ordered Ge0.1Si0.9 [R3m, no. 160], neutral Si-on-Ge antisite, 40-atom host supercell
functional: DFT-PBEsol
calculated maximum gap around the Fermi energy: 0.448 eV
calculated energy separation between the highest filled and lowest empty states: 0.448 eV

ordered Hf0.5Zr0.5O2 [P-4m2, no. 115], Bi at the Zr position, 1-in-4 replacement
functional: HSE06@PBE
calculated maximum gap around the Fermi energy: 4.139 eV
calculated energy separation between the highest filled and lowest empty states: 0.895 eV
net magnetic moment of the simulation cell (spin only): 0.995 Bohr magnetons
maximum spin magnetic moment on a single atom: 0.163 Bohr magnetons

AlGa2As3 [I-4m2, no. 119]
functional: HSEsol
calculated maximum gap around the Fermi energy: 1.468 eV
calculated energy separation between the highest filled and lowest empty states: 1.468 eV

ordered Cd0.5Zn0.5Te [P3m1, no. 156]
functional: DFT (LDA)
calculated maximum gap around the Fermi energy: 0.531 eV
calculated energy separation between the highest filled and lowest empty states: 0.531 eV